Simulation summary

gas-phase dissociation MnCp(CO)(N2)⁻ → MnCp(N2)⁻ (as loosely held pieces) + CO by ωB97M-V//ωB97X-D3(BJ) (remark: not checked against measurements; spin-contaminated; a ground state's spin is unsure) -> fragmentation energy at 0 K 0.67 eV
Ta in Im-3m, interstitial O next to a vacancy of Ta by DFT (r2SCAN) -> relaxation volume in a 216-site supercell -4.1 Å3, distance from the point-defect atom to the closest tantalum atom 2.11 Å, separation between the O defect and the vacancy center 1.55 Å, Bader net charge of the oxygen atom forming the defect -1.38 e